First-principles data

r2SCAN predicts that Bi2PdO4 (P4/ncc) has a shear modulus of 22 GPa and a Young's modulus of 59 GPa. r2SCAN gives Dy2InSe (P63/mmc, no. 194) a bulk modulus of 69 GPa. r2SCAN gives HfZr5C5 (C2/m) a surface energy of the lowest termination of the easiest face at the C-rich limit of 1.62 J/m². PBEsol predicts that a (010)-oriented surface of Hf2CuSi4 (Cmcm, no. 63) has a work function of 4.27 eV.